calcium cadmium oxide CaCd7O8 (#187) | r²SCAN with the gap of HSE06, with independent particles | film's extinction coefficient k at 532 nm 0.29 | film's refractive index n at 532 nm 2.29
Tl2Te3O7 (P-1) | r²SCAN with the gap of HSE06, with independent particles | film's extinction coefficient k at 532 nm 0.00 | film's refractive index n at 532 nm 2.28
Li3AlMo2O6(AsO4)2 (#2) | r²SCAN with the gap of HSE06, with independent particles | film's extinction coefficient k at 532 nm 0.00 | film's refractive index n at 532 nm 2.03
ZrMo2O8 (Pmn21) | r²SCAN with the gap of HSE06, with independent particles | film's extinction coefficient k at 532 nm 0.00 | film's refractive index n at 532 nm 1.98
bismuth titanium oxide Bi2Ti4O11 (#12) | r²SCAN with the gap of HSE06, with independent particles | film's extinction coefficient k at 532 nm 0.00 | film's refractive index n at 532 nm 2.47
magnesium zinc oxide MgZn7O8 (#156) | r²SCAN with the gap of HSE06, with independent particles | film's extinction coefficient k at 532 nm 0.00 | film's refractive index n at 532 nm 2.00